Simulation summary

Rb2Ag2Ti2PN3 (Fmm2) was studied in PW91 (remark: doubtful), where its hole mass (harmonic mean over directions) equals 0.421 m_e. Within DFT (PBEsol), a sheet of lead selenide (PbSe) (in-plane uniaxial ε = +1%, ⊥ shortest lattice translation, other dimensions kept constant) is found to have a hole mass (harmonic mean over directions) of 0.120 m_e, an energy relative to the unstrained cell of 0.720 meV/atom and a uniaxial stress, positive in tension of 0.516 N/m.